We ran WC on monoclinic Al4B2O [#8] (remark: doubtful: it includes the strain energy of another functional's geometry) and found that its enthalpy of mixing ΔH_mix from the R-3m end members B6O and Al6O is 223.8 meV atom⁻¹.